formula, space group, theory, result
tetragonal Ti-Ta-Mn compound TiTaMn₂, P4/mmm, r2SCAN, magnetisation 0.13 T; spin polarisation at Fermi level -59 %
Y5Ni19, R-3m, r2SCAN, magnetisation 0.20 T; spin polarisation at Fermi level -36 %
monoclinic cerium mercury cobalt fluoride (CeHg₂Co₃F₁₂), C2/m, r2SCAN+U, magnetisation 0.10 T
monoclinic barium cerium protactinium sulfide (Ba₂CePaS₆), P2₁/c, r2SCAN+rVV10, magnetisation 0.041 T